Within MACE-MPA-0 (machine-learned potential), CaInLaZn [F-43m, no. 216] is found to have a formation enthalpy of -0.4 eV per atom.
Within r²SCAN+D3(BJ)-ATM, Mg2Y2LuIn [P-3m1] is found to have a formation enthalpy of -0.3 eV per atom.
AlAu2MgZn [P3m1, no. 156] was studied in PET-MAD-S 1.6 (machine-learned potential), where its formation enthalpy equals -0.4 eV per atom.
Within r2SCAN, MgN2V [R-3m, no. 166] is found to have a formation enthalpy of -1.2 eV per atom.
Within r²SCAN+D3(BJ)-ATM, AlGaSrTe4 [P4/nbm, no. 125] is found to have a formation enthalpy of -0.9 eV per atom.
Within optB88-vdW, Sb2SnSrZn [Cmc21, no. 36] (remark: doubtful: it includes the strain energy of another functional's geometry) is found to have a formation enthalpy of -0.4 eV per atom.
Within LDA, I6NaRb2Tl [R-3, no. 148] (remark: doubtful: it includes the strain energy of another functional's geometry) is found to have a formation enthalpy of -1.2 eV per atom.
Within PET-MAD-S 1.6 (machine-learned potential), Br4Cl2InLiNa2 [P1, no. 1] is found to have a formation enthalpy of -1.7 eV per atom.
MgO4S [F-43m, no. 216] was studied in RPA@r²SCAN, where its formation enthalpy equals -2.1 eV per atom. In experiments on MgO4S (Cmcm), the formation enthalpy is -1284.9 kJ/mol (298 K).
Within PBEsol, AlAs4Ga3In2Sb2 [Cm, no. 8] is found to have a formation enthalpy of -0.2 eV per atom.
Within HSE06, FrZnI3 [P63/mmc] is found to have a formation enthalpy of -1.1 eV per atom.
Lu2O7Sn2 [Fd-3m, no. 227] was studied in r²SCAN+D3(BJ)-ATM, where its formation enthalpy equals -2.8 eV per atom.